1. In6N5P [P3m1, No. 156]: PBE+D2 electronic density of states near the Fermi level (within about 0.4 eV) 0.069 states/eV per atom
2. CdSnGe2O7 [C2, No. 5]: MACE-MPA-0 (machine-learned potential) B0 123 GPa
3. HfSSe, sheet: PBE (remark: doubtful) conduction band minimum below the vacuum level 4.9 eV
4. AlB2-type lutetium diboride(11-20) surface, d_slab = 9.6 Å: PBEsol vacuum work function 3.5 eV
5. TiNb2MoSi8 [C222, No. 21], Ge_Si center (next to 1 Mo, 3 Nb, 9 Si and 1 Ti), on 1 of 16 sublattice sites: PBEsol electronic density of states near the Fermi level (within about 0.4 eV) 0.383 states/eV per atom
6. yttrium orthoniobate(0 1 0) surface [Imm2, No. 44], d_slab = 9.9 Å: PET-OMat-S (machine-learned potential) surface energy per unit area 0.8 J/m²
7. CdSe, (110) film, about 9 Å thick, with S for the outermost Se: HSE06@PBE calculated Eg 2.2 eV
8. Ge4H, freestanding sheet, Cl substituted for the outermost H atoms: PBE ionisation energy 5.9 eV
9. GeSb2Se2Te2 [R3m, No. 160], freestanding sheet, 1-layer slab: rev-vdW-DF2 calculated minimum direct energy gap 0.369 eV
10. ZrGeTe4(1 1 0) surface [Cmc2_1, No. 36], d_slab = 11.5 Å: PBE conduction band minimum below the vacuum level 4.2 eV
11. ferroelectric LiTaO3 [R3c], (11-20) surface, 10.3 Å film: HSE06@PBE conduction band minimum below the vacuum level 2.7 eV
12. ZrTi3O8 [Cmmm, No. 65]: PBE0 calculated Eg 4.2 eV
13. Pb4Se3S [Pm-3m, No. 221]: PBEsol volume per atom 28 A^3/atom
14. α-diplatinum silicide(1 0 0) surface, d_slab = 4.0 Å: PET-OMat-S (machine-learned potential) surface energy per unit area 1.5 J/m²
15. Cs2Na2TeS [P4mm, No. 99], neutral Vac_Cs center (14-fold site), calculated in a cell of 24 atoms: LAK total spin magnetic moment of the cell 1 μB, largest atomic spin magnetic moment 0.117 μB
16. Sb8Se5S7 [Pm, No. 6]: r²SCAN+D3(BJ) cell parameter a 11.29 Å, b 3.891 Å, unit-cell edge length c 11.78 Å